Computed values

## LaMn$_2$Ge$_2$N (Cmmm), +2% biaxial strain parallel to (001)
LDA results
density of states N(E) averaged over approximately E$_F$ ± 0.4 eV: 0.786 states/eV per atom
maximum atom-resolved spin moment: 1.940 Bohr magnetons